PET-OMAD-S (machine-learned potential) gives InGaBAs$_{3}$ (P3m1) a ΔH$_{f}$ of 0.1 eV atom⁻¹.